With PBEsol ΔSCF on r2SCAN+rVV10 geometries, we obtain for a Cl atom (bonded to 3 Mo of the surface; one of 2 alike) of reacted TiCl4 (split into Cl2Ti (on Mo) and 2 × Cl (on Mo)) on bare Mo(110) surface (adsorbed at an areal density of 0.89/nm²) (remark: its lab check passed, but had no case like this; other products may be lower) a core-level Cl 2p3/2 binding energy (from the Fermi level, calibrated to one measured line) of 199.52 eV.

With HSE, we obtain for the fluorine–fluorine complex (Fᵢ–F_O) in alpha-quartz SiO₂ [No. 154] (charge -1, spin 1/2, about C1 symmetry, nucleus: F with 1 Si at 1.74 Å, part of the defect, 2.19 Å from the atom with the most spin) (remark: this charge is never the stable one; in a test radical the isotropic part was over 25% off the all-electron value) an isotropic ¹⁹F hyperfine coupling a of 526 MHz and an axial ¹⁹F hyperfine coupling b (A∥ = a + 2b) of 165 MHz.

Calculations on the Si_Ru substitutional defect in the outermost plane of the stepped Ru(101̄5) facet with RPBE on rescaled rev-vdW-DF2 geometries (remark: the same calculation in rev-vdW-DF2 missed its lab check on pure metals) yield a substitution energy (Si taken from solid Si, Ru returned to solid Ru) of -1.99 eV and a segregation energy (from the like site 3.9 Å deep, negative if this site is favored) of -1.54 eV.

With r2SCAN + one-dimensional multiphonon theory with HSE06 coupling, we obtain for gallium-site antimony in InGaZnO₄ [No. 10] (ordered cations, spin moment of 1 μB in the +1 charge state and 0 μB in the 0 charge state) (remark: one charge is never the lowest (negative U); other routes probably dominate; such values missed their lab check badly, and real capture can be far faster) a direct multiphonon capture cross-section at 300 K (hole capture at charge 0) of 7e-19 cm².

With ωB97M-V/SMD//B3LYP-D4 with no outer waters, we obtain for the aqueous species Mo(NO₃)(H₂O)₅²⁺ (octahedral, quartet, ligand bound by 1 O; ligand, in any protonation state: nitrate) a HOMO energy of -9.403 eV, a LUMO energy (may be a diffuse state) of -0.063 eV, a continuum solvation energy of -1052.0 kJ/mol and a dipole moment (about the center of mass) of 22.25 D.

Calculations on ethanol adsorbed on amorphous HfO₂ surface bearing 6.7 OH groups per nm² (cell footprint 1.19 nm²) with transition-state theory on HSE06-D3(BJ)//r2SCAN+rVV10 (remark: not checked against measurements; one patch of a glass that a learned potential made) yield a Arrhenius activation energy of molecular desorption (250 °C) of 1.06 eV, a log10 of the rate constant of molecular desorption in s⁻¹ (150 °C) of 4.9, a log10 of the rate constant of molecular desorption in s⁻¹ (250 °C) of 7.3, a log10 of the rate constant of molecular desorption in s⁻¹ (350 °C) of 9.0 and a log10 of the rate constant of molecular desorption in s⁻¹ (450 °C) of 10.1.

With r²SCAN, we obtain for an In atom (bonded to 6 O; 2.71 Å from the defect) at interstitial H (charge -1; as a hydroxyl; nearest metals Zn at 2.4 Å, Zn at 2.7 Å, In at 2.7 Å, In at 2.7 Å and In at 2.8 Å) in amorphous indium gallium zinc oxide with an atomic ratio of In:Ga:Zn = 1:3:6 (remark: such values missed their lab check, which had only other elements; a learned potential made the glass; metals trap two of the electrons, and in HSE06 such forms are almost never as stable as charge +1; includes a lasting rearrangement of the glass) a quadrupole coupling C_Q of ¹¹⁵In of 188 MHz and a field-gradient asymmetry η of 0.74.

With r2SCAN+rVV10, we obtain for HCl adsorbed on bare Si(111), with adatoms and rest atoms (2×2) (coverage 0.65 per nm², intact) (remark: this method missed its lab check; at best metastable, as a reacted form is lower in r2SCAN+rVV10) an adsorption energy (negative if bound) of -0.40 eV.

Calculations on a single Ir adatom at a B-type step on Ir(111) with r2SCAN+rVV10 (remark: this method missed its lab check on metal adatoms; the program warned about an electronic state) yield an adsorption energy at the step's foot, from the free atom (negative if bound) of -6.666 eV.

With ωB97M(2)//PBE0-D3(BJ), we obtain for the gas-phase reaction TaF3(OH)2 → TaF3(OH) + OH (remark: not checked against measurements) a bond dissociation enthalpy at 298 K of 483.1 kJ/mol.

With rev-vdW-DF2, we obtain for the reaction Mo(NH)* → MoN* + H* on Mo/N-terminated β-Mo2N(001) (remark: this method puts whole depositions too far uphill; the program warned about an electronic state) a reaction energy (each species adsorbed separately) of -0.22 eV.

Calculations on an O vacancy with 2 neighboring O replaced by 2 N, near the a-HfO₂/a-In₂O₃ interface (at a depth of 0.6 Å in amorphous In₂O₃ from interface 1) with r²SCAN (remark: one site in one model; shallow levels aren't counted; the defect moves or rebonds away from this site) yield a stable charge across the gap of amorphous In2O3 of 3 e.